DFT results

compound & space group & system & functional & remark & ⁹¹Zr dipolar hyperfine term T (A∥ = a_iso + 2T) [MHz] \\
\hline
baddeleyite (ZrO₂) & - & arsenic substitutional on oxygen, charge +2, spin 1/2, on the O site with 3 Zr at a mean 2.09 Å, about C1 symmetry, nucleus: Zr with 6 O at 2.05 to 2.21 Å and 1 As at 2.58 Å, 2.58 Å from the atom with the most spin & PBEsol on HSE06 geometries & this charge is never the stable one; the isotropic part lacks core polarization & -5.56 \\
ordered Hf₀.₅Zr₀.₅O₂ & Pc & copper substitutional on hafnium, polar orthorhombic phase, Hf and Zr in alternate (001) planes, charge -1, spin 1, about C1 symmetry, nucleus: Zr with 7 O at 2.04 to 2.28 Å, 3.5 Å from the atom with the most spin & PBEsol on HSE06 geometries & hardly checked against measurements for such a metal; the isotropic part lacks core polarization & -1.60 \\